Computed values

HLE17 gives Cr-site Co (Co_Cr) in Cr₃Si [Pm3̄n, No. 223] (1 of 24 replaced) a density of states within about 0.4 eV of the Fermi level of 0.871 states/eV per atom. HSEsol predicts that vanadium-site Cu (Cu_V) (site 1 of 3) in V₅S₈ [C2/m, No. 12] (1 of 10 replaced) has a density of states within about 0.4 eV of the Fermi level of 0.085 states/eV per atom, a spin polarisation near the Fermi level of 30.11 %, a net spin moment of the cell of 10 μB and a largest spin moment on one atom of 1.866 μB. HISS predicts that O-site F (F_O) in SrCu₇O₁₂ [Im3̄, No. 204] (1 of 24 replaced) (remark: doubtful: the cell isn't fully relaxed) has a density of states within about 0.4 eV of the Fermi level of 0.083 states/eV per atom. MS1 predicts that CeNi₂Al₃ [P6/mmm, No. 191] (remark: doubtful: the result may have an error that comes from the set-up or the analysis) has a density of states within about 0.4 eV of the Fermi level of 1.121 states/eV per atom. r2SCAN+rVV10 predicts that a neutral Zn vacancy in V4ZnC2S [P-6m2] (32-atom cell) has a density of states within about 0.4 eV of the Fermi level of 0.632 states/eV per atom. rSCAN gives Sc₃Au₂Cu [P3̄m1, No. 164] a density of states within about 0.4 eV of the Fermi level of 0.706 states/eV per atom. r2SCAN+rVV10 predicts that a neutral missing Ir atom (v_Ir) in TaIr₂Cu [I4/mmm, No. 139] (simulation box of 32 atoms) has a density of states within about 0.4 eV of the Fermi level of 0.540 states/eV per atom. DFT (LDA) gives In-site Zn (Zn_In) (site 5 of 5) in In₅AlN₄P₂ [P3m1, No. 156] (x_Zn = 20%) a density of states within about 0.4 eV of the Fermi level of 0.145 states/eV per atom. r2SCAN+D3(BJ) gives neutral antisite Te on the Se sublattice (Te_Se) (site 1 of 3) in Pt₅S₄Se₃Te₃ [P3m1, No. 156] (simulation box of 45 atoms) a density of states within about 0.4 eV of the Fermi level of 0.252 states/eV per atom. AM05 gives Bi₃Te₄ [Cmmm, No. 65] a density of states within about 0.4 eV of the Fermi level of 0.397 states/eV per atom. DFT-PBEsol predicts that Zr₂NbSb [P4/mmm, No. 123] has a density of states within about 0.4 eV of the Fermi level of 0.672 states/eV per atom, a shear modulus (Hill average) of 64.73 GPa, a Young's modulus (Hill average) of 166.6 GPa, an elastic constant C11 of 201.6 GPa, an elastic constant C12 of 111.7 GPa and an elastic constant C13 of 79.77 GPa. DFT (LDA) predicts that neutral antisite Ba on the As sublattice (Ba_As) in Ba₂As [Fm3̄m, No. 225] (simulation box of 24 atoms) has a density of states within about 0.4 eV of the Fermi level of 0.879 states/eV per atom. DFT-PBEsol gives Sn-site In (In_Sn) in Ca₂Pd₄SnSi₃ [P4̄m2, No. 115] (1 of 4 replaced) a density of states within about 0.4 eV of the Fermi level of 0.471 states/eV per atom. hybrid DFT (HSE06) predicts that Hf-site Na (Na_Hf) in Hf₂ZrIr₉ [P4/mmm, No. 123] (1 of 4 replaced) has a density of states within about 0.4 eV of the Fermi level of 0.613 states/eV per atom. optB88-vdW predicts that a neutral Ge vacancy (next to 2 Ge and 2 Si) in Sn5Ge4Si3 [Cm] (36-atom cell) has a density of states within about 0.4 eV of the Fermi level of 0.184 states/eV per atom. DFT (r2SCAN) gives Rh₂Co₂Hg₂AlGa [P4̄m2, No. 115] a density of states within about 0.4 eV of the Fermi level of 0.546 states/eV per atom, a spin polarisation near the Fermi level of -25.49 % and a largest spin moment on one atom of 1.597 μB.